Computed values

Task: estimate the MVS result for Y3P2Bi in P-3m1 (at 2 GPa).
Answer: mean density of states in a window of roughly ±0.4 eV centred on EF 0.195 states/eV per atom

Q: What does BEEF-vdW give for rhombohedral Hf2Zr5C3N4 in R3m (at 8 GPa)?
A: The mean density of states in a window of roughly ±0.4 eV centred on EF is 0.242 states/eV per atom.

Q: What does rev-vdW-DF2 give for monoclinic Nb3VSe10 in Pm?
A: The mean density of states in a window of roughly ±0.4 eV centred on EF is 0.293 states/eV per atom.

Q: What does DFT (r2SCAN) give for trigonal NbTi2SnS8 in P3m1?
A: The mean density of states in a window of roughly ±0.4 eV centred on EF is 0.290 states/eV per atom.

Q: What does DFT (r2SCAN) give for Sc3GeN2 in P63/mmc (at 6 GPa)?
A: The mean density of states in a window of roughly ±0.4 eV centred on EF is 0.188 states/eV per atom.

Task: estimate the WC result for Au7Ag2In2 in C2/m (+1% uniaxial strain along [001]).
Answer: mean density of states in a window of roughly ±0.4 eV centred on EF 0.285 states/eV per atom

Task: estimate the DFT (PBEsol) result for monoclinic ordered NbPdSi0.75Ge0.25 in Pm.
Answer: mean density of states in a window of roughly ±0.4 eV centred on EF 0.577 states/eV per atom

Q: What does DFT-LDA give for La6Bi3PTe2 in C2/m (on the lattice of La6Bi3PSe2)?
A: The mean density of states in a window of roughly ±0.4 eV centred on EF is 0.332 states/eV per atom.

Task: estimate the DFT-LDA result for orthorhombic indium antimonide in Pmna (+3% uniaxial strain along [001]).
Answer: mean density of states in a window of roughly ±0.4 eV centred on EF 0.544 states/eV per atom

Q: What does BEEF-vdW give for CdSn2Se2Te in Cmc21 (on the lattice of PbSn2Se2Te)?
A: The mean density of states in a window of roughly ±0.4 eV centred on EF is 0.215 states/eV per atom.

Q: What does DFT (PBEsol) give for TaNb5P6 in Amm2 (-3% biaxial strain in the (100) plane)?
A: The mean density of states in a window of roughly ±0.4 eV centred on EF is 0.253 states/eV per atom, the strain energy is 27.40 meV per atom and the mean in-plane stress (negative in compression) is -9.554 GPa.

Task: estimate the rev-vdW-DF2 result for ZrSn2Se6 in P-31c.
Answer: mean density of states in a window of roughly ±0.4 eV centred on EF 0.383 states/eV per atom